First-principles data

According to LAK on r2SCAN geometries, an O vacancy with one H 2.9 Å away (charge 0; as H on metal; the missing O was bonded to 2 In, 1 Ga and 1 Zn; the metals nearest to the vacant site are Ga at 1.6 Å, In at 2.2 Å, In at 2.3 Å, Zn at 2.4 Å and Ga at 3.2 Å) in amorphous In-Ga-Zn-O (In:Ga:Zn = 3:1:1) (remark: not checked against measurements; a learned potential made the glass; the structure isn't a minimum in HSE06; it may ionize in a larger cell; this form is never the stable one in HSE06) has a second-moment width √M_2 of the full In, Ga and H ESR hyperfine envelope of 106.2 mT, an overall ESR hyperfine broadening from In, Ga and H nuclei (standard deviation σ, single dominant nucleus excluded) of 9.1 mT and a participation ratio (PR) of the spin density as a fraction of a roughly 170-atom cell of 0.032.

At the HSE06 on r2SCAN geometries level, an O vacancy with one H 3.5 Å away (charge 0; as H on metal; the missing O was bonded to 1 Ga and 3 Zn; the metals nearest to the vacant site are Zn at 1.6 Å, Zn at 2.0 Å, Zn at 2.0 Å, Zn at 2.2 Å and Zn at 3.2 Å) in amorphous In-Ga-Zn-O (In:Ga:Zn = 2:1:3) (remark: not checked against measurements; a learned potential made the glass; this form is never the stable one in HSE06) shows a second-moment width √M_2 of the full In, Ga and H ESR hyperfine envelope of 19.1 mT, an overall ESR hyperfine broadening from In, Ga and H nuclei (standard deviation σ, single dominant nucleus excluded) of 16.3 mT and a participation ratio (PR) of the spin density as a fraction of a roughly 160-atom cell of 0.067.

According to LAK on r2SCAN geometries, an O vacancy holding one H (charge 0; with one electron trapped on metals) in amorphous In-Zn-O with In:Zn = 1:2 (remark: not checked against measurements; a learned potential made the glass; such forms are almost never the stable ones; most sites may ionize in a larger cell) has a total In, Ga and H hyperfine broadening of the ESR signal (1σ), average of 9 sites of 189.9 mT, a SD of the complete ESR hyperfine pattern from In, Ga and H (minimum of 9 sites) of 4.9 mT, a square root of the second central moment of the full In, Ga and H EPR hyperfine pattern, maximum over 9 sites of 602.8 mT and a 1σ dispersion across 9 sites of the root-mean-square width of the complete electron paramagnetic resonance spectrum from In, Ga and H hyperfine couplings of 189.3 mT.

According to r2SCAN, an O vacancy with one H 3.7 Å away (charge 0; as H on metal; the missing O was bonded to 2 In and 1 Ga; the metals nearest to the vacant site are In at 2.0 Å, Zn at 2.2 Å, Zn at 2.6 Å, Zn at 2.7 Å and Ga at 2.9 Å) in amorphous InGaZnO4 (cooled at 270 K/ps) (remark: not checked against measurements; a learned potential made the glass; it may ionize in a larger cell) has a second-moment width √M_2 of the full In, Ga and H ESR hyperfine envelope of 613.4 mT, an overall ESR hyperfine broadening from In, Ga and H nuclei (standard deviation σ, single dominant nucleus excluded) of 15.2 mT and a participation ratio (PR) of the spin density as a fraction of a roughly 170-atom cell of 0.031.